compound	space group	system	functional	remark	formation energy [eV]
Hf-Fe-Sn compound Hf$_2$Fe$_3$Sn	No. 194	neutral missing tin atom, 36-atom host supercell, chemical potentials taken from the elemental phases	PET-OMat-S (machine-learned potential)	-	2.71
La$_2$Cd$_2$PSbO$_2$	No. 99	neutral missing lanthanum atom (site 1 of 2), 32-atom host supercell, chemical potentials taken from the elemental phases	r2SCAN	doubtful	7.20
platinum sulfide (PtS$_2$)	No. 227	neutral sulfur on the platinum site, S-rich case, periodic cell with 24 atoms	HSE06	-	2.20
zirconium zinc nitride (Zr$_2$ZnN)	No. 194	neutral missing nitrogen atom, 32-atom host supercell, chemical potentials taken from the elemental phases	r2SCAN+SOC	doubtful: it includes the strain energy of another functional's geometry	4.60
monoclinic EuPO$_4$	-	neutral europium self-interstitial, 24-atom host supercell, chemical potentials taken from the elemental phases	HSE06	doubtful: it includes the strain energy of another functional's geometry	0.38
barium yttrium zinc germanide (BaYZn$_2$Ge$_2$)	No. 194	neutral hydrogen at an interstitial site, 36-atom host supercell, chemical potentials taken from the elemental phases	SG4	doubtful: it includes the strain energy of another functional's geometry	-0.66
HfSnSSe$_3$	No. 156	neutral missing selenium atom (site 1 of 6), 36-atom host supercell, chemical potentials taken from the elemental phases	rVV10	-	0.93
scandium manganese nickel oxide (Sc$_2$MnNiO$_6$)	No. 14	neutral missing manganese atom, 40-atom host supercell, chemical potentials taken from the elemental phases	PBEsol	not the ground state	4.75
zirconium niobium antimonide (ZrNbSb)	No. 62	neutral missing zirconium atom, 24-atom host supercell, chemical potentials taken from the elemental phases	SevenNet-0 (machine-learned potential)	-	1.72
In$_5$Ga$_2$P$_6$As	No. 160	neutral phosphorus self-interstitial, 42-atom host supercell, chemical potentials taken from the elemental phases	LDA	doubtful: it includes the strain energy of another functional's geometry	2.13
Ba$_2$YB$_2$O$_6$Cl	No. 11	neutral missing boron atom (site 1 of 2), 48-atom host supercell, chemical potentials taken from the elemental phases	r2SCAN+rVV10	doubtful: it includes the strain energy of another functional's geometry	9.77
ordered Ge$_{0.6875}$Si$_{0.3125}$	No. 156	neutral missing germanium atom (site 11 of 11), Si-rich case, periodic cell with 48 atoms	optB86b-vdW	doubtful: it includes the strain energy of another functional's geometry	1.53
lanthanum copper oxide (LaCu$_7$O$_{12}$)	No. 204	neutral missing copper atom (6-fold site), 40-atom host supercell, chemical potentials taken from the elemental phases	HSE06	doubtful: it includes the strain energy of another functional's geometry	3.26
Ru-Co-Pt-Al compound Ru$_2$CoPtAl$_4$	No. 65	neutral ruthenium on the platinum site, 32-atom host supercell, chemical potentials taken from the elemental phases	r2SCAN+rVV10	-	1.03
Sr-Au-Ag-Sn compound Sr$_2$Au$_4$AgSn$_3$	No. 115	neutral missing strontium atom, 30-atom host supercell, chemical potentials taken from the elemental phases	r2SCAN	-	3.43
hafnium zirconium antimonide (Hf$_2$Zr$_3$Sb$_3$)	No. 193	neutral antimony self-interstitial, 32-atom host supercell, chemical potentials taken from the elemental phases	r2SCAN	-	-1.27
indium gallium aluminum phosphide (In$_4$Ga$_2$AlP$_7$)	No. 8	neutral aluminum on the phosphorus site (site 3 of 7), 42-atom host supercell, chemical potentials taken from the elemental phases	MACE-MPA-0 (machine-learned potential)	-	1.58
SrPtNiGa2	P4/nmm	neutral Ni-on-Ga antisite (4-fold site), 30-atom cell, from the pure elements	r2SCAN	-	1.38
In$_2$Al$_2$N$_3$P	No. 6	neutral indium on the aluminum site (site 2 of 4), 32-atom host supercell, chemical potentials taken from the elemental phases	r2SCAN	-	2.79
magnesium zinc oxide (Mg$_3$Zn$_4$O$_7$)	No. 146	neutral missing magnesium atom, 28-atom host supercell, chemical potentials taken from the elemental phases	MACE-MPA-0 (machine-learned potential)	-	6.99
ThCr2Si2-type BaRu$_2$As$_2$	No. 139	neutral missing ruthenium atom, 25-atom host supercell, chemical potentials taken from the elemental phases	PET-MAD-S 1.6 (machine-learned potential)	-	1.05
potassium titanium tungsten nitride (K$_2$TiWN$_4$)	No. 82	neutral titanium on the potassium site (site 1 of 2), 40-atom host supercell, chemical potentials taken from the elemental phases	vdW-DF2	doubtful: it includes the strain energy of another functional's geometry	2.73
Ti$_2$CF$_2$	-	neutral missing fluorine atom in a sheet, 45-atom host supercell, chemical potentials taken from the elemental phases	LDA	doubtful: it includes the strain energy of another functional's geometry	5.77
rubidium sodium silver antimonide (RbNaAgSb)	No. 11	neutral rubidium self-interstitial, 32-atom host supercell, chemical potentials taken from the elemental phases	PBEsol	-	1.20